When the (001) surface of Hg3BeS4 in I-42m is calculated with the study of adsorption in HSE06 (starting from r²SCAN+rVV10's structures), the hybrid-DFT (HSE06) adsorption energy for *H is 0.72 eV.

When the (20-1) surface of Bi4Pt2Rh in No. 12 is calculated with the study of adsorption in HSE06 (starting from r²SCAN's structures), the hybrid-DFT (HSE06) adsorption energy for *H is -0.02 eV, the hybrid-DFT (HSE06) adsorption energy for *S is 0.11 eV and the HSE06 adsorption energy of H relative to that of S is -0.13 eV.

When the (10-12) surface of Ho3P2Se in No. 164 is calculated with the study of adsorption in HSE06 (starting from r²SCAN's structures), the hybrid-DFT (HSE06) adsorption energy for *H is 0.25 eV.

We ran the study of adsorption in HSE06 (starting from r²SCAN+rVV10's structures) on the (10-10) surface of Ta3SeI7 in P63mc and found that its hybrid-DFT (HSE06) adsorption energy for *H is 0.60 eV.

We ran the study of adsorption in HSE06 (starting from r²SCAN's structures) on the (11-20) surface of Au7SrBa12 in No. 148 and found that its hybrid-DFT (HSE06) adsorption energy for *H is -0.333 eV, its E_ads of CO (HSE06) is -0.95 eV and its difference in adsorption energy (H minus CO) at the HSE06 level is 0.62 eV.

We ran the study of adsorption in HSE06 (starting from r²SCAN's structures) on the (010) surface of RuThDy2 in No. 62 and found that its hybrid-DFT (HSE06) adsorption energy for *H is -1.15 eV, its hybrid-DFT (HSE06) adsorption energy for *N is -2.64 eV and its HSE06 adsorption energy of H relative to that of N is 1.493 eV.

When the (010) surface of InSbS3 in No. 36 is calculated with the study of adsorption in HSE06 (starting from r²SCAN+rVV10's structures), the hybrid-DFT (HSE06) adsorption energy for *H is 1.05 eV.

We ran the study of adsorption in HSE06 (starting from r²SCAN's structures) on the (001) surface of Rh3ScSb in No. 107 and found that its hybrid-DFT (HSE06) adsorption energy for *H is -0.99 eV.

When the (101) surface of SnCs2Te4 in No. 62 is calculated with the study of adsorption in HSE06 (starting from r²SCAN+rVV10's structures) (remark: at this coverage), the hybrid-DFT (HSE06) adsorption energy for *H is 0.74 eV.

When the (201) surface of W3B2 in No. 127 is calculated with the study of adsorption in HSE06 (starting from r²SCAN's structures), the hybrid-DFT (HSE06) adsorption energy for *H is -0.782 eV.

When the (130) surface of Hf4NiN2 in Cmcm is calculated with the study of adsorption in HSE06 (starting from r²SCAN's structures), the hybrid-DFT (HSE06) adsorption energy for *H is -1.255 eV.

We ran the study of adsorption in HSE06 (starting from r²SCAN's structures) on the (010) surface of Cd4TeSe3 in No. 25 (remark: at this coverage) and found that its hybrid-DFT (HSE06) adsorption energy for *H is 0.82 eV.

When the (001) surface of GaBe2Ru2 in No. 139 is calculated with the study of adsorption in HSE06 (starting from r²SCAN's structures), the hybrid-DFT (HSE06) adsorption energy for *H is -0.771 eV.

We ran the study of adsorption in HSE06 (starting from r²SCAN+rVV10's structures) on the (11-20) surface of SnLiBr3 in No. 161 and found that its hybrid-DFT (HSE06) adsorption energy for *H is 1.47 eV.

We ran the study of adsorption in HSE06 (starting from r²SCAN's structures) on the (110) surface of LiRh4Al3 in Im-3m and found that its hybrid-DFT (HSE06) adsorption energy for *H is -0.74 eV, its hybrid-DFT (HSE06) adsorption energy for *S is -1.701 eV and its HSE06 adsorption energy of H relative to that of S is 0.96 eV.

We ran the study of adsorption in HSE06 (starting from r²SCAN's structures) on the (110) surface of Ag2InGaTe4 in I-4 and found that its hybrid-DFT (HSE06) adsorption energy for *H is 0.08 eV.

When the (10-14) surface of VTiC2 in No. 166 is calculated with the study of adsorption in HSE06 (starting from r²SCAN's structures), the hybrid-DFT (HSE06) adsorption energy for *H is -0.20 eV, the E_ads of OH (HSE06) is 0.208 eV and the difference in adsorption energy (H minus OH) at the HSE06 level is -0.41 eV.

When the (061) surface of Hf3Zr6O in Cmc21 is calculated with the study of adsorption in HSE06 (starting from r²SCAN's structures) (remark: on one of two sides that nearly tie), the hybrid-DFT (HSE06) adsorption energy for *H is -1.38 eV.

We ran the study of adsorption in HSE06 (starting from r²SCAN+rVV10's structures) on the (110) surface of SnIn2Se in No. 122 and found that its hybrid-DFT (HSE06) adsorption energy for *H is 0.47 eV.

When the (11-20) surface of MoBi6O12 in No. 148 is calculated with the study of adsorption in HSE06 (starting from r²SCAN's structures), the hybrid-DFT (HSE06) adsorption energy for *H is -0.45 eV.

We ran the study of adsorption in HSE06 (starting from r²SCAN's structures) on the (110) surface of NbCuO3 in No. 12 and found that its hybrid-DFT (HSE06) adsorption energy for *H is 0.32 eV.

We ran the study of adsorption in HSE06 (starting from r²SCAN's structures) on the (01-12) surface of α-iron sesquioxide in No. 167 and found that its hybrid-DFT (HSE06) adsorption energy for *H is -0.73 eV.

We ran the study of adsorption in HSE06 (starting from r²SCAN+rVV10's structures) on the (100) surface of SnCu2SeS2 in No. 36 (remark: at this coverage) and found that its hybrid-DFT (HSE06) adsorption energy for *H is 0.53 eV.

When the (311) surface of C15 Mo2Zr is calculated with the study of adsorption in HSE06 (starting from r²SCAN's structures), the hybrid-DFT (HSE06) adsorption energy for *H is -1.08 eV, the hybrid-DFT (HSE06) adsorption energy for *Cl is -2.75 eV and the HSE06 adsorption energy of H relative to that of Cl is 1.67 eV.

We ran the study of adsorption in HSE06 (starting from r²SCAN's structures) on the (0001) surface of zirconium tin carbide MAX phase and found that its hybrid-DFT (HSE06) adsorption energy for *H is -1.59 eV.

We ran the study of adsorption in HSE06 (starting from r²SCAN's structures) on the (10-10) surface of Ir2B3 in No. 194 and found that its hybrid-DFT (HSE06) adsorption energy for *H is -0.045 eV.

When the (010) surface of Nb2CaO4 in No. 57 is calculated with the study of adsorption in HSE06 (starting from r²SCAN's structures) (remark: at this coverage), the hybrid-DFT (HSE06) adsorption energy for *H is 0.61 eV.

We ran the study of adsorption in HSE06 (starting from r²SCAN's structures) on the (103) surface of ZnIr2B2 in No. 139 and found that its hybrid-DFT (HSE06) adsorption energy for *H is -0.51 eV, its hybrid-DFT (HSE06) adsorption energy for *S is -1.495 eV and its HSE06 adsorption energy of H relative to that of S is 0.98 eV.

When the (110) surface of Ga2SiTe in No. 122 is calculated with the study of adsorption in HSE06 (starting from r²SCAN's structures), the hybrid-DFT (HSE06) adsorption energy for *H is -0.25 eV.

When the (021) surface of ZrSi2-type hafnium digermanide is calculated with the study of adsorption in HSE06 (starting from r²SCAN's structures), the hybrid-DFT (HSE06) adsorption energy for *H is -0.13 eV, the hybrid-DFT (HSE06) adsorption energy for *S is -1.82 eV and the HSE06 adsorption energy of H relative to that of S is 1.69 eV.

We ran the study of adsorption in HSE06 (starting from r²SCAN's structures) on the (10-10) surface of wurtzite ZnO in P63mc (remark: at this coverage) and found that its hybrid-DFT (HSE06) adsorption energy for *H is 0.32 eV.

When the (10-11) surface of ZrHf in No. 187 is calculated with the study of adsorption in HSE06 (starting from r²SCAN's structures) (remark: on one of two sides that nearly tie), the hybrid-DFT (HSE06) adsorption energy for *H is -1.25 eV.